Within LDA, In3GaP2Sb2 [No. 12] (at the lattice parameters of In3GaAs2Sb2) is found to have a density of states N(E) averaged over approximately E_F ± 0.2 eV of 0.514 states/eV per atom. Ti2Mo2C3N [No. 65] was studied in PBEsol, where its density of states N(E) averaged over approximately E_F ± 0.2 eV equals 0.355 states/eV per atom, its isotropic shear modulus μ (Hill approximation) equals 189.8 GPa, its E_VRH equals 470.9 GPa, its Hill-averaged Poisson ratio equals 0.240, its v_L (polycrystal) equals 8.878 km/s and its transverse wave speed c_T in a polycrystalline solid equals 5.190 km/s. Pt2CuGa [Cmmm] was studied in optB86b-vdW, where its density of states N(E) averaged over approximately E_F ± 0.2 eV equals 0.304 states/eV per atom and its ⟨v_F⟩ equals 7.622 10⁵ m/s. Ta2Co [No. 140] was studied in r2SCAN, where its density of states N(E) averaged over approximately E_F ± 0.2 eV equals 0.833 states/eV per atom, its direction-averaged Drude plasma frequency equals 3.700 eV, its basal-plane Drude plasma energy ħω_p equals 3.769 eV, its c-axis unscreened plasma energy equals 3.558 eV, its ⟨ρλ⟩ (orientational average) equals 12.23 10⁻¹⁶ Ω m² and its ab-plane ρ × λ equals 12.01 10⁻¹⁶ Ω m². Within HSE06, NbRuIrCo [No. 47] (under 3 GPa) is found to have a density of states N(E) averaged over approximately E_F ± 0.2 eV of 0.461 states/eV per atom and a ⟨v_F⟩ of 6.014 10⁵ m/s. Within r2SCAN-L, TiPtAl [P63/mmc] (+1.2% uniaxial strain along [11-20]) is found to have a density of states N(E) averaged over approximately E_F ± 0.2 eV of 0.667 states/eV per atom. Within WC, Hf2CSn MAX phase [No. 194] is found to have a density of states N(E) averaged over approximately E_F ± 0.2 eV of 0.380 states/eV per atom. Within GAM, NbMoGe4 [C2/m] is found to have a density of states N(E) averaged over approximately E_F ± 0.2 eV of 0.305 states/eV per atom.